Computed values

Au1 Pd2 Zn3 (P4/mmm), Ag atom occupying a Pd lattice site (Ag_Pd), 12.5% Ag substitution by AM05 → DOS near E_F (about ±0.4 eV) 0.320 states/eV per atom
BeGeAs2 (I-42d), Se substituting for As, 1 in 20 by DFT (r2SCAN) → unit cell dimension a 5.409 angstrom, c-axis length 10.88 angstrom, average distance from the impurity site to the 4 nearest atoms 2.423 angstrom, relative change in mean atomic volume 0.571 %
dirubidium chromium tetrachloride(100) surface (I4/mmm), 9.9 Å thick by DFT (r2SCAN) → surface energy 0.21 J m-2
InGa3N3As (Cm), (010) surface, 8.7 Å film by optB88-vdW → electron affinity χ 4.90 eV
TaNbW4 (P-3m1), (10-10) surface, 11.7 Å film by DFT (PBEsol) (remark: doubtful) → DOS near E_F (about ±0.2 eV) 0.688 states/eV per atom
Ge2As2Te5 (P-3m1), Nb substituting for As, 1 in 8 by r²SCAN50 (remark: doubtful) → calculated largest gap near E_F 1.194 eV, calculated ε(lowest unoccupied) − ε(highest occupied) 1.194 eV
As2 Cr1 Sc1(11-20) surface (R-3m), 7.5 Å thick by DFT (r2SCAN) → DOS near E_F (about ±0.2 eV) 0.417 states/eV per atom, spin polarisation of the electronic states near the Fermi level 41.87 %, maximum spin magnetic moment on a single atom 3.647 Bohr magnetons
Cu1 Mn4 Ti5(110) surface (P4/mmm), 4.2 Å thick by DFT (PBEsol) → magnetic moment 0.41 Bohr magnetons per atom